{"formula": "ordered inverse spinel manganese orthotitanate", "case": "(001) slab", "xc": "r2SCAN+U", "H₂O adsorption energy (ΔE_ads) at a cationic metal or metalloid center [eV]": -1.02, "NH₃ adsorption energy (ΔE_ads) at a cationic metal or metalloid center [eV]": -1.04, "relative energy of adsorption ΔEad(H₂O) − ΔEad(NH₃) at a surface metal or metalloid ion [eV]": 0.02}